DFT results

With r2SCAN with semicore states, we obtain for a Ga atom (bonded to 4 O at 1.81 to 1.89 Å) in amorphous In-Ga oxide (In:Ga = 1:5) (defect-free, quenched sample 6) (remark: such values missed their lab check; a learned potential made the glass) a quadrupole coupling C_Q of ⁷¹Ga of -17.3 MHz.